Computed values

Task: estimate the LAK ΔSCF on r2SCAN geometries result for an O atom (of a hydroxyl; neighbours In at 2.18 Å (which has 5 O), In at 2.26 Å (4 O); H at 0.975 Å; 0.98 Å from the defect) at interstitial H (charge -1; as a hydroxyl; nearest metals Ga at 2.4 Å, In at 2.5 Å, Zn at 2.6 Å, In at 2.6 Å and Ga at 3.5 Å) in amorphous InGaZnO4 (cooled at 3 K/ps) (remark: a learned potential made the glass; metals trap two of the electrons, and in HSE06 such forms are almost never as stable as charge +1; includes a lasting rearrangement of the glass; without the cell's charged background, about 0.2 eV higher per unit of positive charge).
Answer: O 1s core-level binding energy shift relative to the O average in the defect-free film 0.53 eV

Q: What does r2SCAN+rVV10 give for the reaction [C2H3O2]* + MoF6 → F* + [C2H3O2]MoF5 at a full inhibitor layer of acetic acid (bound by AcOH + OH* → C2H3O2* + H2O; 3.4 per nm²) on amorphous SiO2 with 4.1 OH per nm² (1.45 nm² cell) (remark: not checked against measurements; one patch of a glass that a learned potential made; the slab has a lower form)?
A: The reaction energy from the separated reactants to the adsorbed products is -0.72 eV.

Q: What does r2SCAN+rVV10 give for Ru(EtCp)2 adsorbed on β-Si3N4(0001) with 6.0 NH2 and 6.0 NH per nm² (associative (non-dissociative) adsorption at 0.67 nm⁻²)?
A: The surface preparation energy (distortion to the adsorption geometry) is 0.05 eV, the E_def(adsorbate) is 0.02 eV, the adsorbate-slab interaction energy, excluding deformation energies is -0.84 eV and the non-local dispersion part of the adsorption energy is -0.54 eV.

Q: What does r2SCAN give for Re on Sc's site in ScAl7N8 (space group Cm) (an ordered alloy)?
A: The nearest-neighbor Re-N distance (charge state 0) is 2.00 Å, the Re off-site displacement, q = 0 is 0.37 Å, the nearest-neighbor Re-N distance (charge state -2) is 1.87 Å and the Re off-site displacement, q = -2 is 0.73 Å.

Q: What does rev-vdW-DF2 give for amidinate ligand loss Al(Me-amd)(C₂H₅)* → Al(C₂H₅)* + Me-amd* on mixed Al/Ir-terminated IrAl(110) (Me-amd: N,N'-dimethylacetamidinate) (remark: this method missed its lab check; the saddle has no imaginary mode on a rigid slab)?
A: The activation barrier relative to the adsorbed reactant is 0.23 eV.

Q: What does PBEsol ΔSCF on r2SCAN+rVV10 geometries give for a C atom (bonded to 2 C and N, and to Mo of the surface; C-C 1.41 to 1.45 Å, C-N 1.43 Å, C-surface Mo 2.47 Å) of intact adsorbed benzotriazole on pristine Mo(110) (θ = 0.89 nm⁻²) (remark: its lab check passed, but had no case like this)?
A: The C 1s binding energy (referenced to the Fermi level, calibrated to one measured line) is 285.85 eV.

Task: estimate the r2SCAN on r2SCAN+rVV10 geometries result for a C atom (bonded to 3 H and Si; C-Si 1.86 Å; one of 2 alike) of intact adsorbed SiMe3(NEt2) on (2×2)-O_hcp/Ru(0001) at θ_O = 0.25 (θ = 0.99 nm⁻²) (remark: the hole is probably overscreened in this small cell).
Answer: Bader charge on core-ionised C, counting the hole's positive charge -1.39 e and Bader electron gain ΔN of the adsorbate in response to core ionization (overestimates the transferred charge) 0.30

Q: What does transition-state theory on ωB97M-V//r2SCAN+rVV10 with a CCSD(T) cluster correction give for the etch step (*Si)(*SiH)SiF2 + H2O(g) → (*Si)SiF2(OH) + *SiH2 (H2O breaking the Si-Si chain bond; once the site has reacted with 1 HF) on H-terminated Si(110) with one H per top-layer Si atom (lateral cell area of 1.25 nm²) (remark: r2SCAN+rVV10 missed its lab check on barriers)?
A: The common logarithm of the reaction frequency per free site in s⁻¹ at 25 °C, gas supplied at 1 Torr is -19.8, the common logarithm of the reaction frequency per free site in s⁻¹ at 250 °C, gas supplied at 1 Torr is -10.5, the common logarithm of the reaction frequency per free site in s⁻¹ at 600 °C, gas supplied at 1 Torr is -5.4, the log10 k_ads→TS (s⁻¹) at 25 °C, adsorbed state as reactant is -13.3 and the log10 k_ads→TS (s⁻¹) at 250 °C, adsorbed state as reactant is -3.0.